PbSi5N8 (space group Pm) by MACE-MPA-0 (machine-learned potential) → lowest ω_opt(Γ) (< 0 if imaginary) 52.04 1/cm
Mg2HgSeTe2 (space group P3m1), lattice fixed to that of Cd2HgSeTe2 by SevenNet-0 (machine-learned potential) → lowest ω_opt(Γ) (< 0 if imaginary) 31.83 1/cm
Ag2Nb4O11 (space group C2/m) by SevenNet-0+D3(BJ) (machine-learned potential) → lowest ω_opt(Γ) (< 0 if imaginary) 39.06 1/cm
NiCu2Zn (space group P4/mmm), uniaxial strain ε = -3% along [001] by PET-OMAD-S (machine-learned potential) → lowest ω_opt(Γ) (< 0 if imaginary) 167.8 1/cm
ordered Sn0.5Ge0.5O2 (space group Cmmm), -1.5% (010) biaxial strain by rigid-ion Morse (force field) → lowest ω_opt(Γ) (< 0 if imaginary) 176.1 1/cm
InAlCO (space group P63mc) by GGA-PBEsol → lowest ω_opt(Γ) (< 0 if imaginary) 75.81 1/cm
Mo2Pt2Cu (space group I4mm) by SevenNet-0 (machine-learned potential) → lowest ω_opt(Γ) (< 0 if imaginary) 62.79 1/cm
nantokite (copper monochloride), uniaxial strain ε = +1% along [001] by RPBE → lowest ω_opt(Γ) (< 0 if imaginary) 100.9 1/cm
ordered PbS0.5Se0.5 (space group Pmmn) by MACE-MPA-0 (machine-learned potential) → lowest ω_opt(Γ) (< 0 if imaginary) -27.57 1/cm
ordered ZnS0.2Te0.8 (space group R3m) by Stillinger-Weber (force field) → lowest ω_opt(Γ) (< 0 if imaginary) 36.90 1/cm
In4AlN2As3 (space group R3m) by PET-OMAD-S (machine-learned potential) → lowest ω_opt(Γ) (< 0 if imaginary) 26.82 1/cm
germanium(II) sulfide (GeS) (space group R3m), -3% biaxial (0001) strain at constant perpendicular cell length by rev-vdW-DF2 → lowest ω_opt(Γ) (< 0 if imaginary) 139.7 1/cm